We ran LAK with a full core hole on r2SCAN geometries on an O atom (neighbours Ga at 1.95 Å (which has 5 O), In at 2.06 Å (5 O), In at 2.10 Å (6 O)) in amorphous In-Ga-Zn oxide (In:Ga:Zn = 3:1:2) (defect-free, quenched sample 1, 1 eV broadening, energy scale calibrated to ZnO's measured peak) (remark: not checked against measurements; a learned potential made the glass) and found that its σ_peak (O K-edge absorption, 1st of 2 peaks) is 1.04 Mb and its oxygen K-edge photoabsorption cross section at peak 2 of 2 is 0.63 Mb.
When V_O with H and F added, near the amorphous Al2O3/amorphous InGaZn4O7 interface (0.2 Å into the amorphous Al2O3 from interface 1) is calculated with HSE06 (remark: one site in one model; one charge is only metastable; this method missed its lab check), the (+2/+1) charge transition level above the VBM of amorphous InGaZn4O7 is 4.74 eV and the (+2/0) charge transition level above the VBM of amorphous InGaZn4O7 is 2.83 eV.
When one triplet O2 molecule in non-crystalline HfSiO4 (at one cell's lowest site, centred 2.92 Å from the nearest atom of the undisturbed glass, closest contact O to O 2.89 Å) is calculated with r2SCAN on r2SCAN+rVV10 geometries (remark: not checked against measurements; a learned potential made the glass; the search can miss sites where the gas takes an electron or reacts), the solution energy (relative to the free gas, negative if bound) is -0.09 eV.
When Ru(CH3C(CH)C(CH2)CH3)* → Ru* + CH3C(CH)C(CH2)CH3* on Ru(10-15) is calculated with harmonic transition-state theory on optB88-vdW//rev-vdW-DF2 (remark: the same calculation in rev-vdW-DF2 missed its lab check on barriers; no saddle was found on the path), the log10 of the forward rate constant in s⁻¹ at 200 °C is 7.0, the log10 of the forward rate constant in s⁻¹ at 300 °C is 8.2, the log10 of the forward rate constant in s⁻¹ at 400 °C is 9.1 and the log10 of the reverse rate constant in s⁻¹ at 300 °C, per site at unit coverages is 9.4.
When a Zn atom (neighbours O at 1.93, 1.96 and 1.97 Å; H at 1.80 Å; nearest metal Zn at 2.88 Å; 1.8 Å from the defect) at an O vacancy holding two H (charge +1; as two H on metals; the missing O was bonded to 1 In and 3 Zn; nearest metals Zn at 1.8 Å, Zn at 1.9 Å, Zn at 2.1 Å, In at 2.6 Å and Ga at 3.2 Å) in amorphous multicomponent oxide with In, Ga and Zn cations in a mole ratio of 1:1:4 is calculated with r2SCAN (remark: a learned potential made the glass; this form is never the stable one in HSE06), the s-orbital spin population in the atom's PAW sphere is 0.004 electrons, the p spin population ρp inside the atom's PAW sphere is 0.015 electrons and the d component of the site-projected spin magnetisation (PAW sphere) is 0.018 electrons.
We ran CCSD(T)//ωB97X-D3(BJ) on the reaction TaF2(NH2)(g) + e⁻ → TaF2⁺(g) + NH2(g) + 2e⁻ (remark: not checked against measurements) and found that its thermochemical onset at 0 K is 12.63 eV.
We ran PBEsol ΔSCF on r2SCAN+rVV10 geometries on a Cl atom (bonded to Si, and to Ti of the surface) of intact adsorbed SiMe3Cl on clean (001)-oriented C54 TiSi2 surface (coverage 0.64 per nm²) (remark: its lab check passed, but had no case like this; the thin slab distorts; the surface is metastable, as it has a lower form; at best metastable, as a reacted form is lower) and found that its Cl 2p3/2 binding energy (referenced to the Fermi level, calibrated to one measured line) is 200.65 eV.
We ran r2SCAN on an O atom (bonded to 1 In, 1 Ga and 2 Zn; 3.55 Å from the defect) at interstitial H (charge +1; as a hydroxyl; nearest metals Ga at 2.3 Å, Zn at 2.4 Å, Ga at 2.7 Å, Zn at 2.9 Å and Ga at 3.6 Å) in amorphous multicomponent oxide with In, Ga and Zn cations in a mole ratio of 1:1:2 (remark: such values missed their lab check; a learned potential made the glass) and found that its nuclear quadrupole coupling constant C_Q of ¹⁷O is -2.46 MHz and its ηQ is 0.34.